Within DFT (PBEsol), CuAu-I ordered InGaAs2 (P-4m2) is found to have a density of 5.468 g/cm³, a mean distance to the nearest neighbour of 2.513 Å, a lattice constant a of 4.146 Å, a lattice constant c of 5.906 Å and a mean distance from the As site to its 4 nearest neighbours of 2.547 Å.

Within DFT (PBEsol), Mo1 Si4 V2 Zr1 (Pmm2) is found to have an energy of formation of -0.35 eV/atom.